First-principles data

IrSi (space group Pnma, No. 62), Mg on the Si site, rich limits from the elemental reference phases or the onset of spontaneous vacancy formation, neglecting secondary compound phases; RPBE on r2SCAN geometries (remark: not checked against measurements); heat of solution of bulk magnesium at the Ir-rich limit: 0.17 eV; heat of solution of bulk magnesium at the Si-rich limit: 1.49 eV
beta-Si3N4 (space group P63/m), Al on Si's site next to O on N's site, on the N site with 3 Si neighbours at a mean 1.73 Å, net spin 0 μB at charge 0 and 1 μB at charge -1; HSE (remark: one charge is never the lowest (negative U)); (0/-1) acceptor level above the valence band: 5.30 eV; (0/-1) acceptor level below the conduction band: 0.46 eV
In-Ga-O in the amorphous phase (In:Ga at. ratio 1:2), In atom (with a share of the trapped electrons; neighbours O at 2.09, 2.12, 2.25 and 2.30 Å; nearest metal In at 2.82 Å; 2.74 Å from the defect) at interstitial H (charge -1; as a hydroxyl; nearest metals Ga at 2.5 Å, Ga at 2.6 Å, In at 2.7 Å, In at 3.2 Å and Ga at 3.2 Å); LAK on r2SCAN geometries (remark: such values missed their lab check, which had only other elements; a learned potential made the glass; metals trap two of the electrons, and in HSE06 such forms are almost never as stable as charge +1; the sign means little, as η is near 1); ¹¹⁵In quadrupolar coupling constant C_Q: 192 MHz; asymmetry parameter of the nuclear quadrupole interaction: 0.96
2H-MoS2 (space group P63/mmc), C on S's site next to C on S's site, 2H polytype, at the measured lattice, charge -1, D3h symmetry, local vibrational mode: the 3rd highest of 5, shared by the defect's C and C, 2-fold degenerate; GGA-PBEsol; ν_harm: 635 cm-1